DFT results

When Mg2VO3(PO4) in Cm is calculated with r2SCAN (remark: signs depend on the cell's orientation), the piezoelectric coefficient e11 is 1.95 C m⁻², the piezoelectric coefficient e12 is -0.20 C m⁻², the piezoelectric coefficient e13 is -0.04 C m⁻², the piezoelectric coefficient e15 is -0.62 C m⁻², the piezoelectric coefficient e24 is -0.01 C m⁻² and the piezoelectric coefficient e26 is 0.09 C m⁻².

When ZnAlON in Pmc21 is calculated with r2SCAN (remark: signs depend on the cell's orientation), the piezoelectric coefficient e15 is 0.36 C m⁻², the piezoelectric coefficient e24 is 0.23 C m⁻², the piezoelectric coefficient e31 is 0.92 C m⁻², the piezoelectric coefficient e32 is 0.70 C m⁻² and the piezoelectric coefficient e33 is -0.38 C m⁻².

When Bi2Sb2Te3Se3 in R3m is calculated with r²SCAN+rVV10 and r²SCAN (remark: signs depend on the cell's orientation), the piezoelectric coefficient e15 is 0.30 C m⁻², the piezoelectric coefficient e22 is 0.10 C m⁻², the piezoelectric coefficient e31 is 0.10 C m⁻² and the piezoelectric coefficient e33 is 0.42 C m⁻².

When Ag2Ga2TeS3 in C2 is calculated with r2SCAN (remark: signs depend on the cell's orientation), the piezoelectric coefficient e34 is 0.14 C m⁻² and the piezoelectric coefficient e36 is 0.14 C m⁻².